DFT results

At the AM05 level, InAl<sub>4</sub>SbAs<sub>4</sub> (Imm2) (biaxial ε<sub>∥</sub> = +1%, (001) plane) shows a theoretical VBM–CBM gap of 0.87 eV. According to DD-RSH-CAM, HgZn<sub>3</sub>Te<sub>4</sub> (P3m1) has a theoretical VBM–CBM gap of 1.46 eV.